Calculated properties

[W(OH)3(H2O)3]+ (solvent: water), oct., spin mult. 3; B3LYP-D4/C-PCM with 12 explicit outer waters; average W–O distance to the hydroxo ligands 1.975 Å; average W–O_w bond distance 2.185 Å; average number of solute–outer water hydrogen bonds with the solute as donor 9; mean count of accepted hydrogen bonds from outer-sphere water 5
[W(OH)5(H2O)]- (solvent: water), oct., spin mult. 3; B3LYP-D4/C-PCM with 12 explicit outer waters; average W–O distance to the hydroxo ligands 2.038 Å; average W–O_w bond distance 2.258 Å; average number of solute–outer water hydrogen bonds with the solute as donor 6; mean count of accepted hydrogen bonds from outer-sphere water 8